FeTaTe2 [P21/c]; r2SCAN+rVV10 (remark: the magnetic order is undecided); largest atomic moment 2.37 μB; magnetisation 0.25 T; size of the spin polarisation at Fermi level 41 %; lead of parallel spins over the best other order 1 meV per magnetic atom
Ag16PtIn15Te24Se8 [P1]; r2SCAN+rVV10; largest atomic moment 0.69 μB; magnetisation 0.00 T; lead of parallel spins over the best other order -29 meV per magnetic atom
UPd5Al2 [I4/mmm, No. 139]; r²SCAN (remark: the magnetic order is undecided); largest atomic moment 2.31 μB; magnetisation 0.23 T; size of the spin polarisation at Fermi level 66 %; lead of parallel spins over the best other order 0.0 meV per magnetic atom
Fe2Co5Ge [Pbam]; r²SCAN; largest atomic moment 3.01 μB; magnetisation 1.76 T; size of the spin polarisation at Fermi level 47 %; lead of parallel spins over the best other order 146 meV per magnetic atom
Cu6MnWSe8 [P-4m2, No. 115]; r2SCAN+rVV10; largest atomic moment 3.51 μB; magnetisation 0.10 T; size of the spin polarisation at Fermi level 100 %; lead of parallel spins over the best other order 31 meV per magnetic atom
NbPO4 [C2/c, No. 15]; r²SCAN; largest atomic moment 1.08 μB; magnetisation 0.00 T
NaFePO4 [Pnma]; r2SCAN+rVV10; largest atomic moment 3.36 μB; magnetisation 0.00 T; lead of parallel spins over the best other order -5 meV per magnetic atom
clinopyroxene CaMnSi2O6; HSE06; largest atomic moment 4.24 μB; magnetisation 0.00 T; lead of parallel spins over the best other order -11 meV per magnetic atom
Mn3Pt7 [Cmmm, No. 65]; r²SCAN; largest atomic moment 4.08 μB; magnetisation 0.00 T; size of the spin polarisation at Fermi level 0.00 %; lead of parallel spins over the best other order -60 meV per magnetic atom
MnRh5Zn6 [Immm, No. 71]; r²SCAN; largest atomic moment 4.03 μB; magnetisation 0.00 T; size of the spin polarisation at Fermi level 0.00 %; lead of parallel spins over the best other order -51 meV per magnetic atom
L12 Fe3Ga; r²SCAN; largest atomic moment 2.60 μB; magnetisation 1.75 T; size of the spin polarisation at Fermi level 48 %; lead of parallel spins over the best other order 155 meV per magnetic atom [measured: Fe3Ga (Fm-3m): ordered moment = 1.5 μB (for Fe, 298 K, site A)]
SnV3O9 [Cc]; r2SCAN+U (remark: the magnetic order is undecided); largest atomic moment 0.56 μB; magnetisation 0.06 T; lead of parallel spins over the best other order 1 meV per magnetic atom
HfVGa [Imma]; r2SCAN+rVV10; largest atomic moment 1.56 μB; magnetisation 0.06 T; size of the spin polarisation at Fermi level 7 %; lead of parallel spins over the best other order -71 meV per magnetic atom
Fe6Ge5 [C2/m]; r²SCAN; largest atomic moment 2.51 μB; magnetisation 1.02 T; size of the spin polarisation at Fermi level 28 %; lead of parallel spins over the best other order 21 meV per magnetic atom
La3RuGe3 [C2/m, No. 12]; r²SCAN (remark: the magnetic order is undecided); largest atomic moment 0.17 μB; magnetisation 0.00 T; size of the spin polarisation at Fermi level 0.00 %; lead of parallel spins over the best other order -1 meV per magnetic atom
Sc5In6 [P4/mmm, No. 123]; PBEsol (remark: the magnetic order is undecided); largest atomic moment 0.27 μB; magnetisation 0.01 T; size of the spin polarisation at Fermi level 3 %; lead of parallel spins over the best other order -3 meV per magnetic atom